Computed values

Compound; Space group; System; Functional; Remark; Result
SiGe; Cc, monoclinic; (010) in-plane biaxial strain of -3%; optB88-vdW; doubtful: the gap is so narrow that the bands may be crossed or inverted; calculated lowest direct bandgap 0.054 eV
SnCaCl₄; P4/nmm, tetragonal; under an applied pressure of 1 GPa; rev-vdW-DF2; -; calculated E_g 2.75 eV
Ge₂HfN₄; P2₁/m, monoclinic; -; HSE06@PBE; -; calculated lowest direct bandgap 3.119 eV
HfSiC₂; P6₃mc, hexagonal; -; DFT (PBE); -; average volume per atom 13.1 Å^3/atom
InGaSb2; P3m1; -; SevenNet-l3i5 (machine-learned potential); -; "arithmetic mean of the Voigt and Reuss shear moduli 14.42 GPa; modulus of elasticity (Hill average) 37.99 GPa; elastic tensor component C11 57.50 GPa; elastic tensor component C12 27.39 GPa; elastic tensor component C13 21.30 GPa; elastic tensor component C33 56.61 GPa"
V3FeSi4; R3; on the lattice of Mn3FeSi4; DFT (PBEsol); -; "average nearest-neighbour interatomic distance 2.270 Å; V-site bond length averaged over the 13 nearest neighbours 2.549 Å"
Co₆WTi; P4/mmm, tetragonal; -; PET-OMat-S (machine-learned potential); without LO-TO splitting; highest Γ-point phonon frequency 267 1/cm
GeSi₄C₄Sn; Imm2, orthorhombic; (001) in-plane biaxial strain of +1%; DFT (PBE); -; "density of states within about 0.2 eV of the Fermi energy 0.098 states/eV per atom; average in-plane normal stress (+ tensile, − compressive) 2.789 GPa"
AgHoS₂; I4₁/amd, tetragonal; -; r2SCAN meta-GGA; -; magnetic moment per atom 1.00 μ_B/atom
Cu3NiO4; Pmn21; -; PBE+U; -; "a-axis length 6.355 Å; unit cell dimension b 5.488 Å; c 5.333 Å"
Cu₃Co; Cmmm, orthorhombic; (001) in-plane biaxial strain of +3%; MEAM (force field); -; average volume per atom 12.2 Å^3/atom
W2S3Te; Pmc21; -1.2% uniaxial strain along [100]; PBE+D3(BJ); -; average volume per atom 19.1 Å^3/atom